[r2SCAN] Sc7Cu2Se2 (Imm2): average volume of scandium atoms by Bader partitioning = 14.3 Å³, average volume of copper atoms by Bader partitioning = 31.7 Å³, average volume of selenium atoms by Bader partitioning = 29.6 Å³
[r2SCAN] Ti5TaSn2 (P-4m2): average volume of titanium atoms by Bader partitioning = 13.7 Å³, average volume of tantalum atoms by Bader partitioning = 23.0 Å³, average volume of tin atoms by Bader partitioning = 27.2 Å³
[r2SCAN] Ca3Mg4Ag4 (Immm): average volume of calcium atoms by Bader partitioning = 16.0 Å³, average volume of magnesium atoms by Bader partitioning = 10.2 Å³, average volume of silver atoms by Bader partitioning = 44.3 Å³
[r2SCAN] Mn2CoIr9 (P4/mmm): average volume of manganese atoms by Bader partitioning = 8.9 Å³, average volume of cobalt atoms by Bader partitioning = 9.3 Å³, average volume of iridium atoms by Bader partitioning = 15.4 Å³